Computed values

r2SCAN+rVV10 gives Be3Te5 (P42/mmc) a magnetic moment per atom of 0.00 μB per atom.
DFT (PBEsol) gives Ni3InGa2 (P212121) a formation energy of -0.29 eV per atom.
r2SCAN+rVV10 predicts that Pb7Sb2F20 (Imm2) has a frequency of the lowest-lying optic mode at the zone centre of 24 1/cm, a maximum zone-center phonon frequency with LO-TO splitting of 526 1/cm and an out-of-plane ε0 of 20.23.
HSE06 hybrid DFT gives RbBC4N4 (rubidium tetracyanoborate) (I41/a) a computed band-gap energy of 7.87 eV.
r2SCANh gives BaLa2ZnTe5 (I4/mcm) a computed band-gap energy of 1.00 eV.
r2SCAN meta-GGA predicts that MnPdCu6 (Fm-3m) has a computed band-gap energy of 0.00 eV.
r2SCAN meta-GGA gives Zn2Re2O9 (C2/m) a theoretical density of 5.27 g/cm^3, an E_compound − E_competing phases of 79 meV per atom and an atomisation energy per atom of 5.00 eV per atom.
r2SCAN meta-GGA gives CsIn5(TeO3)4I4Br4 (P1) a theoretical density of 4.83 g/cm^3, an E_compound − E_competing phases of 15 meV per atom and an atomisation energy per atom of 3.46 eV per atom.